At the r2SCAN+SOC level, ZrCu$_{2}$SeS$_{2}$ (space group C2/m) shows a spin-splitting energy ΔE (VB) of 0.00 meV, a linear spin-splitting coefficient for holes of 0.00 eV Å, a conduction band spin-splitting energy of 0.00 meV and a coefficient α of the linear-in-k spin splitting in the conduction band of 0.00 eV Å. At the r2SCAN+SOC level, Cs2ZnTeS (space group P21/m, #11) shows a spin-splitting energy ΔE (VB) of 0.00 meV, a linear spin-splitting coefficient for holes of 0.00 eV Å, a conduction band spin-splitting energy of 0.00 meV and a coefficient α of the linear-in-k spin splitting in the conduction band of 0.00 eV Å. At the r2SCAN+SOC level, BeZnS$_{2}$ (space group Cm) shows a spin-splitting energy ΔE (VB) of 0.00 meV and a conduction band spin-splitting energy of 2 meV. At the r2SCAN+SOC level, CdSHCl (space group Pmn2$_{1}$) shows a spin-splitting energy ΔE (VB) of 0.00 meV and a conduction band spin-splitting energy of 0.00 meV. According to r2SCAN+SOC, C$_{4}$H$_{5}$N (space group Pnma) has a spin-splitting energy ΔE (VB) of 0.00 meV, a linear spin-splitting coefficient for holes of 0.00 eV Å, a conduction band spin-splitting energy of 0.00 meV and a coefficient α of the linear-in-k spin splitting in the conduction band of 0.00 eV Å. According to r2SCAN+SOC, SnGe$_{2}$Se$_{3}$ (space group P3m1) has a spin-splitting energy ΔE (VB) of 95 meV and a conduction band spin-splitting energy of 72 meV. At the r2SCAN+SOC level, Ge$_{3}$AsP$_{2}$ (space group C2/m) shows a spin-splitting energy ΔE (VB) of 0.00 meV, a linear spin-splitting coefficient for holes of 0.00 eV Å, a conduction band spin-splitting energy of 0.00 meV and a coefficient α of the linear-in-k spin splitting in the conduction band of 0.00 eV Å. According to r2SCAN+SOC, ReBaH$_{9}$ (space group P6$_{3}$/mmc) has a spin-splitting energy ΔE (VB) of 0.00 meV, a linear spin-splitting coefficient for holes of 0.00 eV Å, a conduction band spin-splitting energy of 0.00 meV and a coefficient α of the linear-in-k spin splitting in the conduction band of 0.00 eV Å. At the r2SCAN+SOC level, V$_{2}$ScCsO$_{7}$ (space group C2) shows a spin-splitting energy ΔE (VB) of 0.00 meV and a conduction band spin-splitting energy of 0.00 meV. According to r2SCAN+SOC, C$_{8}$H$_{16}$N$_{4}$S$_{2}$ (space group C2/c) has a spin-splitting energy ΔE (VB) of 0.00 meV, a linear spin-splitting coefficient for holes of 0.00 eV Å, a conduction band spin-splitting energy of 0.00 meV and a coefficient α of the linear-in-k spin splitting in the conduction band of 0.00 eV Å. According to r2SCAN+SOC, PbFr$_{2}$F$_{6}$ (space group P$\bar{3}$m1) has a spin-splitting energy ΔE (VB) of 0.00 meV, a linear spin-splitting coefficient for holes of 0.00 eV Å, a conduction band spin-splitting energy of 0.00 meV and a coefficient α of the linear-in-k spin splitting in the conduction band of 0.00 eV Å. According to r2SCAN+SOC, C$_{14}$H$_{9}$IN$_{4}$O$_{2}$ (space group P2$_{1}$) has a spin-splitting energy ΔE (VB) of 0.00 meV, a linear spin-splitting coefficient for holes of 0.11 eV Å and a conduction band spin-splitting energy of 0.00 meV. At the r2SCAN+SOC level, Fr$_{2}$SeCl$_{4}$ (space group I4/mmm) shows a spin-splitting energy ΔE (VB) of 0.00 meV, a linear spin-splitting coefficient for holes of 0.00 eV Å, a conduction band spin-splitting energy of 0.00 meV and a coefficient α of the linear-in-k spin splitting in the conduction band of 0.00 eV Å. According to r2SCAN+SOC, PoCl$_{3}$F (space group C2/m) has a spin-splitting energy ΔE (VB) of 0.00 meV, a linear spin-splitting coefficient for holes of 0.00 eV Å, a conduction band spin-splitting energy of 0.00 meV and a coefficient α of the linear-in-k spin splitting in the conduction band of 0.00 eV Å. According to r2SCAN+SOC, SrO (space group P6$_{3}$/mmc) has a spin-splitting energy ΔE (VB) of 0.00 meV, a linear spin-splitting coefficient for holes of 0.00 eV Å, a conduction band spin-splitting energy of 0.00 meV and a coefficient α of the linear-in-k spin splitting in the conduction band of 0.00 eV Å. According to r2SCAN+SOC, CsAlSe$_{2}$O$_{8}$ (space group C2/m) has a spin-splitting energy ΔE (VB) of 0.00 meV, a linear spin-splitting coefficient for holes of 0.00 eV Å, a conduction band spin-splitting energy of 0.00 meV and a coefficient α of the linear-in-k spin splitting in the conduction band of 0.00 eV Å.